Calculated properties

PBEsol run on La2RuPd (space group Amm2) finished: lowest zone-center optical phonon frequency (negative if imaginary) = 77.50 1/cm
PET-OMat-S (machine-learned potential) run on BaMgPtGe2 (space group I-4m2) finished: lowest zone-center optical phonon frequency (negative if imaginary) = 61.39 1/cm
optB88-vdW run on Lu2S2Te (space group Immm) finished: lowest zone-center optical phonon frequency (negative if imaginary) = 26.68 1/cm
r2SCAN run on AgCuF6 (space group P312), +3.6% shear strain between [11-20] and [1-100] finished: lowest zone-center optical phonon frequency (negative if imaginary) = 135.6 1/cm
PBEsol run on BaSrMgWO6 (space group F-43m) finished: lowest zone-center optical phonon frequency (negative if imaginary) = -61.05 1/cm
PBEsol run on MgSnO3 (space group R32) finished: lowest zone-center optical phonon frequency (negative if imaginary) = 193.9 1/cm, lattice thermal conductivity (κxx + κyy + κzz)/3 at 300 K = 11.69 W/mK, lattice thermal conductivity κ⊥ (normal to c) at 300 K = 11.28 W/mK, c-axis lattice thermal conductivity at 300 K = 12.49 W/mK, κl,avg (300 K, no isotope scattering) = 11.94 W/mK [experimental value: MgSnO3 (phase not stated): thermal conductivity 0.0761 W/(cm K) (317.3 K, bulk density 5.18 g/cm3, water absorption 0.26%), thermal conductivity 8.08 W/(m K) (321.7 K, bulk density 5.18 g/cm3, water absorption 0.26%)]
r2SCAN run on La2Rh2AlSi (space group P4mm), on the lattice of La2Co2AlSi finished: lowest zone-center optical phonon frequency (negative if imaginary) = 95.52 1/cm
rVV10 run on AlCl3 (space group R-3), at 4.5 GPa finished: lowest zone-center optical phonon frequency (negative if imaginary) = 132.0 1/cm
BEEF-vdW run on Cs2AuI (space group P4/mmm) finished: lowest zone-center optical phonon frequency (negative if imaginary) = 28.35 1/cm
PBEsol run on zinc-blende GaAs (space group F-43m), +1.5% shear strain between [110] and [001] finished: lowest zone-center optical phonon frequency (negative if imaginary) = 261.7 1/cm
PBEsol run on ScPdCoIn (space group F-43m) finished: lowest zone-center optical phonon frequency (negative if imaginary) = 140.3 1/cm
PBEsol run on Sn3Ge5 (space group Cm) finished: lowest zone-center optical phonon frequency (negative if imaginary) = 36.17 1/cm